Simulation summary

With LAK on r2SCAN geometries, we obtain for a Zn atom (bonded to 3 O; to 4 O without the defect; 3.75 Å from the defect) at an O vacancy (charge 0; the missing O was bonded to 1 In, 1 Ga and 1 Zn; nearest metals Zn at 1.3 Å, Ga at 2.0 Å, In at 2.4 Å, Ga at 3.2 Å and Ga at 3.5 Å) in amorphous InGaZnO$_4$ cooled from the melt at 270 K/ps (remark: such values missed their lab check; a learned potential made the glass) a ⁶⁷Zn quadrupole coupling constant (C_Q) of 43.6 MHz.